First-principles data

| Crystal | Space group | Theory | Remark | net magnetization [μ_B/atom] |
|---|---|---|---|---|
| NbN | Fm-3m | r²SCAN+rVV10 | - | 0.00 |
| AlGe3Li2 | P-4m2 | DFT-r2SCAN | - | 0.00 |
| CuInTe2 | I-42d | rev-vdW-DF2 | - | 0.00 |
| Li2CuBN2 | P42/mnm | DFT-HSE06 | - | 0.00 |
| RbRuAs | P4/nmm | r²SCAN+rVV10 | - | 0.00 |
| NPtTi3 | I4/mcm | r²SCAN+rVV10 | - | 0.00 |
| CaCl2CsI | Cmcm | r²SCAN+rVV10 | - | 0.00 |
| CuMg2I5 | P21/m | r²SCAN+rVV10 | - | 0.00 |
| Br6Li2Mn | P-31m | r²SCAN+U | - | 0.33 |
| Nd14Ti15O39S12 | Pmm2 | DFT-r2SCAN | 4f moments left out | 0.00 |
| Ac2MgTe7 | Cmmm | r²SCAN+rVV10 | - | 0.00 |
| BiNbSe2 | P63/mmc | DFT-r2SCAN | - | 0.00 |
| Zr2Nb3Al | P63/mmc | DFT-r2SCAN | the magnetic order is undecided | 0.08 |
| AgHgPd2 | I4/mmm | DFT-r2SCAN | - | 0.00 |
| Ba2H3NO6 | P-62m | r²SCAN+rVV10 | - | 0.00 |
| InSn2Cl5 | I4/mcm | r²SCAN+rVV10 | - | 0.00 |